Computed values

Crystal, Symmetry, Case, measured, Functional, Remark, CBM depth below vacuum [eV]
CsRbFCl, P4mm, "(110) surface, 12.6 Å film", -, HSE03, -, 1.05
GeSb2Se2Te2, -, "neutral missing Se atom (VSe) (next to 3 Sb) in a sheet, periodic cell with 28 atoms", -, DFT-LDA, doubtful, 5.81
GaAlP2, Pmc21, "(010) surface, 13.3 Å film", -, r2SCAN meta-GGA, -, 3.69
trigonal In2SSe, "P3m1, trigonal", "two-dimensional (2D) nanosheet, number of layers: 4", -, HSE06 hybrid DFT, doubtful, 4.58
(110) chalcopyrite AGS surface, "I-42d, tetragonal", 8.0 Å thick layer, -, PBE+D3(BJ), -, 4.17
(11-20) trigonal CGe5Si2 surface, "P3m1, trigonal", 3.8 Å thick layer, -, r2SCAN meta-GGA, -, 4.42
(11-20) hexagonal LiNa3S4 surface, "P-6m2, hexagonal", 10.8 Å thick layer, -, HSE06@PBE, -, 2.66
(010) orthorhombic caesium lead bromide surface, -, 6.8 Å thick layer, -, PBE+D3, -, 2.28
monoclinic Pb2O3 (dilead trioxide), "P2_1/c, monoclinic", "(010) slab, 11.5 Å thick layer", -, DFT-LDA, -, 4.48
(11-20) trigonal AlAs3Ga2 surface, "P3m1, trigonal", 6.1 Å thick layer, -, r2SCAN meta-GGA, -, 4.80
(110) orthorhombic CdHgTe2 surface, "Pmc2_1, orthorhombic", 11.9 Å thick layer, -, HSE06 hybrid DFT, -, 4.12
(11-20) trigonal Ge2Si3Sn surface, "P3m1, trigonal", "hydrogen-terminated film, 8.1 Å thick", -, DFT (PBE), -, 3.43
(001) tetragonal AlN2Sc surface, "I4_1/amd, tetragonal", 8.4 Å thick layer, -, DFT (PBEsol), -, 2.61
monoclinic ZrTiO4 (zirconium titanate), "Pc, monoclinic", "(010) slab, 9.9 Å thick layer", -, DFT-LDA, -, 4.42
(11-20) 2H-zinc(II) sulfide surface, -, 9.5 Å thick layer, ZnS (phase not stated): electron affinity = 3.9 eV (300 K), DFT-LDA, -, 3.85
(010) monoclinic InN4Sc3 surface, "C2/m, monoclinic", 6.4 Å thick layer, -, DFT (PBEsol), -, 3.20